At the PBEsol on HSE06 geometries level, Nb(Hf) in baddeleyite-type HfO2 (charge -1, spin 1, about C1 symmetry, nucleus: O with 3 Hf at 2.11 to 2.21 Å and 1 Nb at 2.26 Å, 2.26 Å from the atom with the most spin) shows an isotropic hyperfine parameter a for ¹⁷O of 1.97 MHz, an axial component of the ¹⁷O hyperfine tensor, (A∥ − A_iso)/2 of 1.02 MHz, a ¹⁷O NQCC of -1.18 MHz and a N↑ − N↓ in the atom's Voronoi cell of 0.049 electrons.
At the DD-PBE0 on HSE06 geometries level, the (V(O) + Sn(Si)) complex in alpha-quartz SiO2 (charge -1, spin 1/2, about C1 symmetry, nucleus: O with 2 Si at 1.61 to 1.63 Å, 3.76 Å from the atom with the most spin) shows an isotropic hyperfine parameter a for ¹⁷O of -54.8 MHz, an axial component of the ¹⁷O hyperfine tensor, (A∥ − A_iso)/2 of -8.64 MHz, a ¹⁷O NQCC of -4.86 MHz and a N↑ − N↓ in the atom's Voronoi cell of 0.055 electrons.